DFT (PBE) run on ordered CrZr0.5Ti0.5N2 (Pmm2, #25) finished: density of states within about 0.2 eV of the Fermi energy = 0.261 states/eV per atom, spin polarization near the Fermi level = -49.86 %, highest spin moment of any atom = 2.357 μ_B
optB88-vdW run on ordered PtPdGe0.5Si1.5 (Pm, #6), under 10 GPa pressure finished: density of states within about 0.2 eV of the Fermi energy = 0.241 states/eV per atom
DFT (PBE) run on V5C2N3 (R-3m, #166), lattice parameters set to Nb5C2N3 values finished: density of states within about 0.2 eV of the Fermi energy = 1.024 states/eV per atom, spin polarization near the Fermi level = 50.44 %, highest spin moment of any atom = 1.319 μ_B
DFT-LDA run on CoPd3Ge2Si2 (Pm, #6), under 3 GPa pressure finished: density of states within about 0.2 eV of the Fermi energy = 0.282 states/eV per atom
GFN1-xTB (tight binding) run on Ti3SeS2 (P-6m2, #187), uniaxially strained by +0.5% along [0001] finished: density of states within about 0.2 eV of the Fermi energy = 2.504 states/eV per atom, strain energy per atom = -0.237 meV per atom, uniaxial tensile stress (negative in compression) = 0.545 GPa
TPSS run on alpha-tin(II) oxide (P4/nmm, #129), (001) in-plane biaxial strain of -2.25% finished: density of states within about 0.2 eV of the Fermi energy = 0.065 states/eV per atom
WC run on Pb2SbNbO6 (P4/mmm) finished: density of states within about 0.2 eV of the Fermi energy = 0.214 states/eV per atom
DFT-LDA run on ordered W0.25Mo0.75N (P-3m1, #164), uniaxially strained by +1% along [1-100] finished: density of states within about 0.2 eV of the Fermi energy = 0.430 states/eV per atom, strain energy per atom = 1.335 meV per atom, uniaxial tensile stress (negative in compression) = 5.016 GPa
DFT-LDA run on ordered VGe0.5Sn0.5 (P3m1, #156) (remark: doubtful) finished: density of states within about 0.2 eV of the Fermi energy = 0.790 states/eV per atom
r2SCAN meta-GGA run on TaC (tantalum(IV) carbide) (P-62m, #189) finished: density of states within about 0.2 eV of the Fermi energy = 0.551 states/eV per atom, Hill-averaged shear modulus G_H = 68.44 GPa, Young's modulus (Voigt–Reuss–Hill average) = 189.5 GPa, C11 = 303.4 GPa, C12 = 260.7 GPa, C13 = 199.5 GPa; vs lab value: TaC (B1, Fm-3m): shear modulus = 220 GPa (300 K); TaC (Fm-3m): Young's modulus = 560 GPa
DFT (PBE) run on TiO (titanium(II) oxide) (Pm-3m, #221) finished: density of states within about 0.2 eV of the Fermi energy = 0.865 states/eV per atom, Hill-averaged shear modulus G_H = 49.65 GPa, Young's modulus (Voigt–Reuss–Hill average) = 137.9 GPa, C11 = 282.3 GPa, C12 = 170.1 GPa, C44 = 45.76 GPa
PBE+D3(BJ) run on CsO (caesium peroxide) (F-43m, #216), under 1 GPa pressure finished: density of states within about 0.2 eV of the Fermi energy = 3.295 states/eV per atom, mean Fermi speed = 0.901 10⁵ m/s
DFT (PBEsol) run on intermetallic RuNiAl4 (R-3m, #166) finished: density of states within about 0.2 eV of the Fermi energy = 0.547 states/eV per atom
r2SCAN meta-GGA run on TaWGe2Si2 (C2) finished: density of states within about 0.2 eV of the Fermi energy = 0.355 states/eV per atom
DFT-LDA run on SnReTe4 (P-6m2), at 4 GPa finished: density of states within about 0.2 eV of the Fermi energy = 0.746 states/eV per atom
DFT (PBE) run on ordered PdGa0.5Al1.5 (Fmm2, #42) finished: density of states within about 0.2 eV of the Fermi energy = 0.396 states/eV per atom
DFT (PBEsol) run on intermetallic TiMo (Cmmm, #65), sheared by +1.2% between the [100] and [010] axes finished: density of states within about 0.2 eV of the Fermi energy = 1.138 states/eV per atom, mean Fermi speed = 4.647 10⁵ m/s, strain energy per atom = 0.331 meV per atom, shear stress component = 0.573 GPa
r2SCAN meta-GGA run on strontium copper arsenide SrCu4As2 (R-3m, #166), (0001) in-plane biaxial strain of -3% finished: density of states within about 0.2 eV of the Fermi energy = 0.262 states/eV per atom, mean in-plane stress σ_∥ (positive = tensile) = -6.951 GPa
MS2 run on intermetallic Ag3Sn4 (Amm2, #38), lattice parameters set to Ag3In4 values finished: density of states within about 0.2 eV of the Fermi energy = 0.427 states/eV per atom
vdW-DF run on intermetallic MoNbAl6 (C2/m, #12), under 8 GPa pressure finished: density of states within about 0.2 eV of the Fermi energy = 0.418 states/eV per atom
DFT (PBE) run on strontium bismuth tantalum oxide Sr2BiTaO6 (P4/mmm, #123) finished: density of states within about 0.2 eV of the Fermi energy = 0.101 states/eV per atom
DFT (PBEsol) run on ordered VSe0.5S0.5 (Imm2, #44) finished: density of states within about 0.2 eV of the Fermi energy = 0.812 states/eV per atom, mean Fermi speed = 3.141 10⁵ m/s
DFT (PBE) run on PtPdGeSi (Pmn21), +1% uniaxial strain along [001] finished: density of states within about 0.2 eV of the Fermi energy = 0.251 states/eV per atom, strain energy per atom = 0.658 meV per atom, uniaxial tensile stress (negative in compression) = 1.310 GPa
PBE+D3(BJ) run on MgGePBi (R3m), -0.8% uniaxial strain along [1-100] (remark: doubtful) finished: density of states within about 0.2 eV of the Fermi energy = 0.358 states/eV per atom